Computed values

According to spin-polarised G₀W₀@r²SCAN+U (with r²SCAN+U's spin-orbit coupling added), Al2VO5 in Cmcm, No. 63 (start: r²SCAN+U) has an E(lowest unoccupied d) − EC (G₀W₀/r²SCAN+U, with SOC) of 0.00 eV.